Calculated properties

According to transition-state theory on rev-vdW-DF2//r²SCAN+rVV10, dicobalt hexacarbonyl tert-butylacetylene adsorbed on a full inhibitor layer of aniline (bound by aniline → C6H6N* + ½ H2; 5.4 per nm²) on bare Cu(111) (1.48 nm² cell, gas at 10 Pa) (remark: not checked against measurements; with estimated vibrations) has a log10 of the equilibrium fractional coverage by the intact molecule at 250 °C, ignoring reactions of -10.2.

At the transition-state theory on HSE06-D3(BJ)//r²SCAN+rVV10 level, MoOCl4 adsorbed on a-HfO2 with an OH site density of 6.7 sites/nm² (slab cell with a surface area of 1.19 nm²) (remark: not checked against measurements; includes a rearrangement of the surface; one patch of a glass that a learned potential made) shows an activation energy for molecular desorption from the Arrhenius equation at 250 °C of 2.18 eV, a log10[k_des,mol (s⁻¹)] at 150 °C of -8.1, a log10[k_des,mol (s⁻¹)] at 250 °C of -3.1, a log10[k_des,mol (s⁻¹)] at 350 °C of 0.2 and a log10[k_des,mol (s⁻¹)] at 450 °C of 2.6.

According to transition-state theory on optB88-vdW//r²SCAN+rVV10, the reaction GaCl3 → GaCl2* + Cl* at a full inhibitor layer of butanethiol (bound by BuSH → C4H9S* + ½ H2; 5.6 per nm²), less one molecule per cell, on bare TiN(100) (1.78 nm² cell, gas at 10 Pa) (remark: not checked against measurements; from a constrained structure, not a true saddle; other bonds change too; the reference layer relaxed to a lower form; the top may be a constrained point on the way into the layer; with estimated vibrations) has a log₁₀ of the net reaction rate per surface site (s⁻¹) at 150 °C, side reactions ignored of -0.9, a log₁₀ of the net reaction rate per surface site (s⁻¹) at 250 °C, side reactions ignored of -0.8 and a log₁₀ of the net reaction rate per surface site (s⁻¹) at 350 °C, side reactions ignored of -0.7.

According to r²SCAN+rVV10, the reaction [C4H9S]* + WCl5 → Cl* + [C4H9S]WCl4 at a full inhibitor layer of butanethiol (bound by BuSH → C4H9S* + ½ H2; 6.1 per nm²) on bare W(110) (1.48 nm² cell) (remark: not checked against measurements) has a reaction energy to the adsorbed products, relative to the separated reactants of 0.65 eV.

At the r²SCAN+rVV10 level, the reaction Ru(tmm)(CO)3 → C7H5O3Ru* + H* (by C-H scission; Ru(tmm)(CO)3 = tricarbonyl(trimethylenemethane)ruthenium) at a full inhibitor layer of 1-hexene (bound by BuCHCH2 → C6H11* + ½ H2; 4.4 per nm²) on clean Ru(0001) (slab cell with a surface area of 1.57 nm²) (remark: an unconfirmed saddle; the inhibitors move aside, over an unknown barrier) shows a Bader charge of the reacting Ru atom at the transition state of 0.15 e, a Bader charge of the reacting C atom at the transition state of -0.39 e and a Bader charge of the reacting H atom at the transition state of -0.01 e.

At the r²SCAN+rVV10 level, the reaction [C6H12BO2]* + Ru(tmm)(CO)3 → [C6H12BO2]Ru(tmm)(CO)2* + CO (Ru(tmm)(CO)3 = tricarbonyl(trimethylenemethane)ruthenium) at a full inhibitor layer of pinacolborane (bound by HBpin + H* → BC6H12O2* + H2; 1.7 per nm²) on amorphous Si3N4 with 4.3 NH2 and 4.3 NH per nm² (1.16 nm² cell) (remark: one patch of a glass that a learned potential made; the slab has a lower form) shows a Bader charge of the reacting O atom at the transition state of -1.35 e, a Bader charge of the reacting Ru atom at the transition state of 0.82 e and a Bader charge of the reacting C atom at the transition state of 1.18 e.

According to rev-vdW-DF2//r²SCAN+rVV10, the reaction O-H* + HfCp(NMe2)3 → O-Hf(NMe2)3* + CpH (HfCp(NMe2)3 = (cyclopentadienyl)tris(dimethylamido)hafnium) on OH-covered wurtzite CoO(0001) (5.7 bridging OH/nm²) as a model for the native oxide on Co (slab cell with a surface area of 1.40 nm²) (remark: not checked against measurements; this method nearly closes the oxide's gap) has a reaction energy to the adsorbed products, relative to the separated reactants of -1.70 eV, a net reaction energy with reactants and products at infinite separation of -1.31 eV and a gaseous product desorption energy of 0.39 eV.

At the rev-vdW-DF2//r²SCAN+rVV10 level, bis(hexafluoroacetylacetonato)copper adsorbed on a full inhibitor layer of (dimethylamino)trimethylsilane (bound by SiMe3(NMe2) + H* → SiC3H9* + C2H7N; 0.7 per nm²) on SiOCH model surface of methylated a-SiO2 (2.8 Si-CH3/nm², 1.4 OH/nm²) (slab cell with a surface area of 1.45 nm²) (remark: not checked against measurements; crowded by its periodic images; one patch of a glass that a learned potential made; the slab may have a lower form) shows an E_ads of the molecule (negative = bound) of -0.77 eV.

According to transition-state theory on rev-vdW-DF2//r²SCAN+rVV10, the reaction [C6H6N]* + HfCl4 → Cl* + [C6H6N]HfCl3* at a full inhibitor layer of aniline (bound by aniline → C6H6N* + ½ H2; 3.9 per nm²), less one molecule per cell, on Mo(110), with half a layer of O in threefold hollows (2×1) (1.82 nm² cell, gas at 10 Pa) (remark: not checked against measurements; from a constrained structure, not a true saddle; the product can fall back, so it assumes a further step that takes 1 s; the top may be a constrained point on the way into the layer; with estimated vibrations) has a log₁₀ of the net reaction rate per surface site (s⁻¹) at 150 °C, side reactions ignored of -11.2, a log₁₀ of the net reaction rate per surface site (s⁻¹) at 250 °C, side reactions ignored of -11.6 and a log₁₀ of the net reaction rate per surface site (s⁻¹) at 350 °C, side reactions ignored of -11.9.

At the r²SCAN+rVV10 level, the reaction [C5H4N]H* + MoCl5 → [C5H4N]MoCl4* + HCl at a full inhibitor layer of pyridine (bound by pyridine → C5H4N* + H*; 2.0 per nm²), less one molecule per cell, on amorphous MoO3 with 4.1 OH per nm² (a model of molybdenum's native oxide) (1.46 nm² cell) (remark: not checked against measurements; one patch of a glass that a learned potential made) shows a reaction energy to the adsorbed products, relative to the separated reactants of -0.07 eV and a net reaction energy with reactants and products at infinite separation of 0.55 eV.